| formula | symmetry | method | result |
|---|---|---|---|
| ZrPdZn | Cmcm | DFT-r2SCAN | elastic constant (C11) 197 GPa; elastic constant (C12) 125 GPa; elastic constant (C13) 98.3 GPa; elastic constant (C22) 174 GPa; elastic constant (C23) 127 GPa; elastic constant (C33) 210 GPa |
| hexagonal Ti₄CuGaN₂ | P-6m2 | DFT-r2SCAN | absorption of a small sphere in water (400 to 700 nm) 14 μm²/μm³; absorption of a small sphere in water (700 to 1350 nm) 5.4 μm²/μm³ |
| Cs2TeBr4Cl2 | I4/mmm | r2SCAN+rVV10 | band centre from the valence band top (filled shells, Br 4p) -1.72 eV; electrons per atom (filled shells, Cl 3p) 5.5; band centre from the valence band top (filled shells, Cl 3p) -2.24 eV |
| Li2V3SbO8 | R-3m | r2SCAN+U | largest spin moment within a sphere 1.52 μB; best other order less best altermagnet -34 meV per magnetic atom |